First-principles data

Within LC-ωPBE-D3(BJ)/SMD//B3LYP-D4 with no outer waters, the aqueous conversion of [Zn(CN)(H2O)5]⁺ (octahedral, singlet, ligand bound by 1 C) to [Zn(CN)(H2O)3]⁺ (tetrahedral, singlet, ligand bound by 1 C) (balanced by liquid water; ligand, in any protonation state: cyanide) (remark: not checked against measurements) is found to have a standard Gibbs energy change at 25 °C of -8.3 kJ/mol.
Within r²SCAN-D4/SMD//B3LYP-D4 with no outer waters, the aqueous conversion of [Ta(HPO4)(OH)4(H2O)]⁻ (octahedral, singlet, ligand bound by 1 phosphoryl O, protonated at phosphoryl O) to [Ta(HPO4)(OH)4]⁻ (octahedral, singlet, ligand bound by 2 phosphoryl O, protonated at phosphoryl O) (balanced by liquid water; ligand, in any protonation state: phosphate) (remark: not checked against measurements) is found to have a standard Gibbs energy change at 25 °C of 5.0 kJ/mol.
Within ωB97M-V/SMD//B3LYP-D4 with no outer waters, the aqueous conversion of [Zr(H3SiO4)(OH)3(H2O)2] (distorted octahedral, singlet, ligand bound by 1 O, protonated at O ×3) to [Zr(H3SiO4)(OH)3(H2O)3] (capped trigonal prismatic, singlet, ligand bound by 1 O, protonated at O ×3) (balanced by liquid water; ligand, in any protonation state: silicate) (remark: not checked against measurements) is found to have a standard Gibbs energy change at 25 °C of 44.0 kJ/mol.
Within LC-ωPBE-D3(BJ)/SMD//B3LYP-D4 with no outer waters, the aqueous conversion of [Cu(C2H3N)(H2O)3]⁺ (distorted tetrahedral, singlet, ligand bound by 1 N) to [Cu(C2H3N)(H2O)]⁺ (linear, singlet, ligand bound by 1 N) (balanced by liquid water; ligand, in any protonation state: acetonitrile) (remark: not checked against measurements) is found to have a standard Gibbs energy change at 25 °C of -5.7 kJ/mol.
Within PBE0-D3(BJ)/SMD//B3LYP-D4 with no outer waters, the aqueous conversion of [Ni(NH2O)(H2O)5]⁺ (octahedral, triplet, ligand bound by 1 amine N) to [Ni(NH2OH)(OH)(H2O)4]⁺ (octahedral, triplet, ligand bound by 1 O on N, protonated at amine N) (balanced by liquid water; ligand, in any protonation state: hydroxylamine) (remark: not checked against measurements) is found to have a standard Gibbs energy change at 25 °C of -3.1 kJ/mol.
the aqueous conversion of [Cd(H2PO4)(H2O)5]⁺ (octahedral, singlet, ligand bound by 1 phosphoryl O, protonated at phosphoryl O ×2) to [Cd(H2PO4)(H2O)6]⁺ (pentagonal bipyramidal, singlet, ligand bound by 1 phosphoryl O, protonated at phosphoryl O ×2) (balanced by liquid water; ligand, in any protonation state: phosphate) was studied in ωB97M-V/SMD//B3LYP-D4 with no outer waters (remark: not checked against measurements), where its standard Gibbs energy change at 25 °C equals 15.0 kJ/mol.
Within LC-ωPBE-D3(BJ)/SMD//B3LYP-D4 with no outer waters, the aqueous conversion of [In(H3SiO4)(OH)(H2O)4]⁺ (octahedral, singlet, ligand bound by 1 O, protonated at O ×3) to [In(H3SiO4)(OH)(H2O)3]⁺ (square pyramidal, singlet, ligand bound by 1 O, protonated at O ×3) (balanced by liquid water; ligand, in any protonation state: silicate) (remark: not checked against measurements) is found to have a standard Gibbs energy change at 25 °C of 14.7 kJ/mol.
the aqueous conversion of [Pb(NH3)(OH)(H2O)2]⁺ (distorted seesaw, singlet) to [Pb(NH3)(OH)]⁺ (bent, singlet) (equation balanced using liquid H2O) was studied in ωB97M-V/SMD//B3LYP-D4 with no outer waters (remark: not checked against measurements), where its standard Gibbs energy change at 25 °C equals 8.6 kJ/mol.
Within LC-ωPBE-D3(BJ)/SMD//B3LYP-D4 with no outer waters, the aqueous conversion of [Hg(H2O)6]²⁺ (octahedral, singlet) to [Hg(H2O)5]²⁺ (trigonal bipyramidal, singlet) (equation balanced using liquid H2O) (remark: not checked against measurements) is found to have a standard Gibbs energy change at 25 °C of 2.3 kJ/mol.
the aqueous conversion of [WO2F(OH)2(H2O)]⁻ (distorted octahedral, singlet) to [WO2F(OH)2]⁻ (square pyramidal, singlet) (equation balanced using liquid H2O) was studied in PBE0-D3(BJ)/SMD//B3LYP-D4 with no outer waters (remark: not checked against measurements), where its standard Gibbs energy change at 25 °C equals -9.1 kJ/mol.
the aqueous conversion of [Fe(NO3)3(H2O)2] (pentagonal bipyramidal, sextet, ligand bound by 5 O) to [Fe(NO3)3(H2O)3] (pentagonal bipyramidal, sextet, ligand bound by 4 O) (balanced by liquid water; ligand, in any protonation state: nitrate) was studied in LC-ωPBE-D3(BJ)/SMD//B3LYP-D4 with no outer waters (remark: not checked against measurements), where its standard Gibbs energy change at 25 °C equals 20.6 kJ/mol.
Within LC-ωPBE-D3(BJ)/SMD//B3LYP-D4 with no outer waters, the aqueous conversion of [Co(C6H5O7)(OH)(H2O)2]²⁻ (distorted octahedral, quartet, ligand bound by 1 alcohol OH and 2 carboxyl O, protonated at coordinated alcohol O) to [Co(C6H5O7)(OH)(H2O)]²⁻ (trigonal bipyramidal, quartet, ligand bound by 1 alcohol OH and 2 carboxyl O, protonated at coordinated alcohol O) (balanced by liquid water; ligand, in any protonation state: citrate) (remark: not checked against measurements) is found to have a standard Gibbs energy change at 25 °C of -14.4 kJ/mol.